{"compound": "antipolar orthorhombic (Pbca) HfO2 with Mg on 3.12% of the cation sites and compensating vacancies on 1.56% of the O sites", "system": "clamped to the polar phase's (001) plane at -1% biaxial strain, in its own lowest orientation, one quasi-random Hf31MgO63 cell", "method": "r2SCAN+rVV10", "mean Bader charge of Mg [e]": 1.77, "mean Bader charge of Hf [e]": 2.73, "mean Bader charge of O [e]": -1.37}
{"compound": "bridged organosilica glass (SiCOH) with 25% CH2 and 75% O bridges (simulated as Si32C16O48H32)", "system": "one CH4 molecule, single-cell bottleneck, center-to-nearest-atom distance 1.63 Å in the pristine glass, closest gas–glass approach 1.97 Å between H and H", "method": "r2SCAN+rVV10", "remark": "not checked against measurements; the glass is a bond-switching model; one of the path's saddles is unconfirmed, so the barrier may be too low", "barrier to permeation (highest point of the easiest path through the glass, relative to the free gas) [eV]": 0.34, "barrier to diffusion (highest point of the easiest path through the glass, relative to the lowest site) [eV]": 0.65, "zero-point correction to the barrier to permeation [eV]": 0.09}